Simulation summary

PBEsol run on zinc-blende ZnS(110), with one H2S for each top Zn, a third of them split into SH and H, band of the S-H stretch of weakly hydrogen-bonded SH2 bonded to Zn (the higher in wavenumber of 2 such; one mode per cell) at the reacting site after the step S-H* + MoO2Cl2 → S-MoO2Cl* + HCl, 1.2 nm² cell (remark: not checked against measurements; the product may have lower forms) finished: infrared intensity (per cell, field normal to the surface) = 8.0 km/mol
rev-vdW-DF2 run on clean Ru(0001), band of the antisymmetric Ru-O stretch of O bonded to three Ru (2 modes per cell) at the reacting site after the step OMe* → O* + CH3* (earlier: OMe is adsorbed alone), 1.0 nm² cell (remark: not checked against measurements; the product may have lower forms) finished: infrared intensity (per cell, field normal to the surface) = 0.0 km/mol
rev-vdW-DF2 run on α-cristobalite SiO2(101) surface with 2.4 trimethylsiloxy and 2.4 OH groups per nm², band of the Hf-Cl stretch of Cl bonded to Hf (2 modes per cell) at the reacting site after the step O-H* + HfCl4 → O-HfCl3* + HCl, 1.6 nm² cell (remark: not checked against measurements; one of several forms of this termination; the product may have lower forms; less sure, as it couples to atoms that were held) finished: infrared intensity (per cell, field normal to the surface) = 1.9 km/mol
PBEsol run on hydroxylated α-Al2O3(0001) (15.3 bridging OH/nm²), band of the bend of OH bonded to two Al and Zn (mixed with the bend of OH bonded to two Al; the highest in wavenumber of 3 such; one mode per cell) at the reacting site after the step O-SiMe3* + ZnEt2 → O-ZnEt* + SiMe3Et (earlier: SiMe3(NMe2) binds at O-H and loses NMe2 as HNMe2), 1.4 nm² cell (remark: not checked against measurements; another conformer than in r2SCAN+rVV10; the product may have lower forms) finished: infrared intensity (per cell, field normal to the surface) = 0.6 km/mol
r2SCAN+rVV10 run on otherwise H-covered Si(110), band of the bend of H bonded to Ge and Si (the higher in wavenumber of 2 such; one mode per cell) at the reacting site after the step GeH3* → GeH* + H2(g) (at two bonded surface atoms (Si-GeH3 and Si-H)), 1.3 nm² cell (remark: not checked against measurements; the product may have lower forms) finished: infrared intensity (per cell, field normal to the surface) = 3.4 km/mol
PBEsol run on NH2/NH-terminated β-Si3N4(0001) (6.0 NH2 nm⁻², 6.0 NH nm⁻²), band of the bend of NH bonded to two B and Si (the higher in wavenumber of 2 such; one mode per cell) at the reacting site after the step N-H* + B2H6 → N-B2H5* + H2, 1.5 nm² cell (remark: not checked against measurements; the product may have lower forms) finished: infrared intensity (per cell, field normal to the surface) = 39 km/mol
rev-vdW-DF2 run on clean Rh(111), band of the symmetric Mo-Cl stretch of Cl bonded to Mo and Rh (mixed with the Rh-Cl stretch of Cl bonded to Mo and Rh; one mode per cell) at the reacting site after the step MoCl5 → MoCl4* + Cl*, 1.0 nm² cell (remark: not checked against measurements; the product may have lower forms) finished: infrared intensity (per cell, field normal to the surface) = 3.0 km/mol
PBEsol run on hydroxylated monoclinic ZrO2(001) (bridging OH density 7.5 nm⁻²), band of the symmetric Zr-O stretch of OH bonded to Hf and two Zr (one mode per cell) at the reacting site after the step O-H* + HfCl4 → O-HfCl3* + HCl, 1.1 nm² cell (remark: not checked against measurements; the product may have lower forms; less sure, as it couples to atoms that were held) finished: infrared intensity (per cell, field normal to the surface) = 12 km/mol
r2SCAN+rVV10 run on amorphous InGaZnO4 with 6.9 OH per nm², band of the antisymmetric Si-C stretch of CH3 bonded to Si (mixed with the rock of CH3 bonded to Si; skeletal bend at Si bonded to two C, N and O; one mode per cell) at the reacting site before the step O-H* + O-SiMe2(NMe2)* → (O)2SiMe2* + HNMe2 (earlier: SiMe2(NMe2)2 binds at O-H and loses NMe2 as HNMe2), 1.2 nm² cell (remark: not checked against measurements; one small patch, and a learned potential made the glass) finished: infrared intensity (per cell, field normal to the surface) = 51 km/mol
rev-vdW-DF2 run on bare Mo(110), band of the C-O stretch of O bonded to C and three Mo (one mode per cell) at the reacting site after the step W(CO)6 → W(CO)5* + CO*, 1.1 nm² cell (remark: not checked against measurements; the product may have lower forms) finished: infrared intensity (per cell, field normal to the surface) = 0.2 km/mol
r2SCAN+rVV10 run on clean Cu(111), band of the symmetric Mo-Cl stretch of Cl bonded to Cu and Mo (one mode per cell) at the reacting site after the step MoOCl4 → MoOCl3* + Cl*, 0.9 nm² cell (remark: not checked against measurements; the product may have lower forms) finished: infrared intensity (per cell, field normal to the surface) = 1.8 km/mol
PBEsol run on p(2×2) asymmetric-dimer phase of bare Ge(100), band of the rock of CH3 bonded to Si (the highest in wavenumber of 3 such; 3 modes per cell) at the reacting site after the step SiMe3(NMe2) → SiMe3* + NMe2*, 1.3 nm² cell (remark: not checked against measurements; the product may have lower forms; rough, from few k-points) finished: infrared intensity (per cell, summed over both in-plane directions) = 450 km/mol